Formula, Symmetry, Case, Functional, Result
C6H18N8O6S2, P-1, -3.6% biaxial strain in the (001) plane, DFT-LDA, computed electronic band gap 2.72 eV
Ba2Ag2Te2Se, C2/m, -, vdW-DF-cx, CBM effective mass 0.17 m_0
GaHgSbSe, R3m, -, SG4, compression modulus 51 GPa
GaAl4B3Sb8, Cm, -, SevenNet-0 (machine-learned potential), lowest zone-center optical phonon frequency (negative if imaginary) 41.87 cm⁻¹